DFT results

[DFT-PBE] Au, thin film exposing the (111) face, thickness of about 9 Å, with substitution of the outermost Au by Fe: spin polarisation near the Fermi level = -53.75 %, largest spin moment on one atom = 3.181 μB
[DFT-PBEsol] fcc Pd (111), 15.7 Å thick film: density of states within about 0.2 eV of the Fermi level = 2.161 states/eV per atom
[SCAN] CaCl2 (Fm-3m), (111) surface, 3.8 Å film (remark: doubtful: it includes the strain energy of another functional's geometry): surface energy = 0.24 J/m2
[DFT-PBE] Ni3Pd2 (I4/mmm): lattice constant a = 2.679 Å, lattice constant c = 17.82 Å
[GFN1-xTB (tight binding)] AlGa2As3 (Cc): bulk modulus = 59 GPa
[DFT-PBEsol] NiIr2Si6 (100) (I4/mmm), 7.9 Å thick film: surface energy = 1.57 J/m2
[DFT (r2SCAN)] Mg3ZnCd2Te6 (Cm), (010) surface, 6.8 Å film: mean distance to the nearest neighbour = 2.717 Å, distance between the film's outermost nuclei = 4.930 Å, shortest distance between two atoms = 2.651 Å
[DFT (r2SCAN)] La3SiI5 (001) (P-1), 9.1 Å thick film: computed band gap = 0.69 eV
[PBE+D3(BJ)] ordered PtS0.5Te0.5 (R3m), 2D sheet, 2 layers thick (remark: doubtful): work function = 4.59 eV
[DFT-PBEsol] ordered Hf0.25Ti0.75N (R-3m): lattice constant a = 3.037 Å, lattice constant c = 29.56 Å
[DFT-PBE] ordered Sn0.25Ge0.75S1.5Se0.5 (R-3m): formation energy = -0.30 eV/atom
[SevenNet-l3i5 (machine-learned potential)] Hf3ZrV2Re6 (P3m1): shear modulus (Hill average) = 10.04 GPa, Young's modulus (Hill average) = 29.70 GPa, highest zone-centre vibration of the computed cell = 328.7 cm⁻¹, energy of mixing from Hf2VRe3 and Zr2VRe3 in the P63/mmc structure = -0.393 meV/atom, Poisson's ratio (Hill average) = 0.479